Formula & Space group & System & Method & Remark & Result & measured \\
\hline
WTiO4 & I-4m2 & (100) surface, 7.8 Å film & r²SCAN & - & electron work function 3.73 eV & - \\
ScCoSi & Pnma, #62 & - & MACE-MPA-0 (machine-learned potential) & - & volume per atom 14.6 Å³ per atom & - \\
cobalt & Fm$\bar{3}$m, #225 & (111) facet, t$_{film}$ = 16.0 Å & PBE & - & electron work function 5.08 eV & Co (fcc, Fm-3m): work function = 5 eV \\
GeSi$_2$N$_4$ & Cc, #9 & Ge$_{\mathrm{Si}}$[0] (site 2 of 2), 28-atom cell, μ$_i$ = μ$_i$(pure element) & MACE-MPA-0+D3(BJ) (machine-learned potential) & - & formation energy 2.35 eV & - \\
CaCu5-type lanthanum pentanickel & P6/mmm, #191 & - & PBE & - & magnetic moment 0.17 μB per atom & - \\
half-Heusler MgCuSn & - & - & RPBE & - & density of states within about 0.4 eV of the Fermi energy 0.340 states/eV per atom & - \\
B2 WMo & - & (110) facet, t$_{film}$ = 11.1 Å & PBEsol & doubtful: the k-mesh, or the interpolation on it, may be too coarse & density of states within about 0.2 eV of the Fermi energy 0.709 states/eV per atom & - \\
Co$_6$Pd & C2/m, #12 & - & vdW-DF-C09 & doubtful: it includes the strain energy of another functional's geometry & enthalpy of formation 0.08 eV per atom & - \\
cupric oxide & P4$_2$/mmc, #131 & N$_{\mathrm{O}}$, x_N = 6.25% & PBE & - & density of states within about 0.4 eV of the Fermi energy 0.543 states/eV per atom & - \\
gamma-brass Ir$_2$Zn$_{11}$ & - & V$_{\mathrm{Ir}}$[0], supercell size: 26 atoms & PBEsol & - & density of states within about 0.4 eV of the Fermi energy 0.263 states/eV per atom & - \\
BaSrTi$_2$Te$_6$ & P$\bar{6}$m2, #187 & - & PBE & - & crystallographic density D$_x$ 5.664 g/cm3; mean nearest-neighbour distance 2.986 angstrom; lattice parameter along the a axis 7.639 angstrom; c-axis lattice parameter 6.301 angstrom; mean Ba–neighbor distance (12 nearest neighbors) 3.810 angstrom; mean Sr–neighbor distance (12 nearest neighbors) 3.805 angstrom & - \\
TiIr$_2$NbO$_8$ & Cmmm, #65 & - & PBE & - & density of states within about 0.4 eV of the Fermi energy 0.344 states/eV per atom & - \\
SnPbSi$_4$Ge$_6$ & Pm, #6 & Pb$_{\mathrm{i}}$[0], 24-atom cell, μ$_i$ = μ$_i$(pure element) & LDA & doubtful: it includes the strain energy of another functional's geometry & formation energy 2.64 eV & - \\
Zr$_2$S$_2$SeTe & Pm, #6 & 2D sheet, layer count 1 & PBE+D3(BJ) & - & enthalpy of formation -1.27 eV per atom & - \\
barium disilicide & I4$_1$/amd, #141 & - & r2SCAN+rVV10 & - & calculated bandgap 0.00 eV & BaSi2 (Pnma): band gap = 1.3 eV \\
MgZnSi$_2$O$_6$ & R3, #146 & Ga$_{\mathrm{Si}}$ (site 2 of 2), x_Ga = 12.5% & PBE & - & calculated largest energy gap near the Fermi level 4.044 eV; calculated HOMO-LUMO gap 0.000 eV & - \\
TaMo$_2$ & Cmcm, #63 & - & MACE-MPA-0 (machine-learned potential) & - & enthalpy of formation -0.16 eV per atom & - \\
wurtzite cadmium oxide & - & (11$\bar{2}$0) facet, t$_{film}$ = 7.3 Å & r2SCAN+rVV10 & - & electron affinity 5.09 eV & - \\
Na$_4$SiGeO$_6$ & Cm, #8 & V$_{\mathrm{O}}$[0] (site 3 of 8), supercell size: 24 atoms & revPBE & - & calculated largest energy gap near the Fermi level 3.721 eV; calculated HOMO-LUMO gap 3.721 eV & - \\
iron & I4/mmm, #139 & O$_{\mathrm{i}}$[0], supercell size: 32 atoms & PBE & - & DOS spin polarization near E$_F$ 3.28 %; net μ$_{spin}$ per cell 3.999 μ_B; maximum spin magnetic moment on a single atom 1.755 μ_B & - \\
LiGaMo$_2$O$_8$ & P$\bar{1}$, #2 & V$_{\mathrm{O}}$[0] (site 6 of 8), 24-atom cell, μ$_i$ = μ$_i$(pure element) & optB86b-vdW & doubtful: it includes the strain energy of another functional's geometry & formation energy 4.83 eV & - \\
Mo$_2$STe$_3$ & Pmc2$_1$, #26 & 2D sheet, layer count 1 & optB88-vdW & doubtful & electron affinity 3.70 eV & - \\
cesium lithium chromate & F$\bar{4}$3m, #216 & (110) facet, t$_{film}$ = 14.5 Å & r²SCAN & doubtful & E$_{surf}$ 0.35 J/m2 & - \\
AuAl & P2$_1$/m, #11 & (010) facet, t$_{film}$ = 7.0 Å & PET-OMat-S (machine-learned potential) & - & E$_{surf}$ 0.96 J/m2 & - \\